DFT results

amorphous InGaZnO4, O atom (bonded to 2 In, 1 Ga and 1 Zn; 2.61 Å from the defect) at an O vacancy holding two H (charge 0; as two H on metals; the missing O was bonded to 3 In and 1 Zn; nearest metals Zn at 1.9 Å, In at 2.2 Å, In at 2.2 Å, In at 2.3 Å and Zn at 3.0 Å); LAK on r2SCAN geometries (remark: such values missed their lab check; a learned potential made the glass); quadrupole coupling C_Q of ¹⁷O 1.56 MHz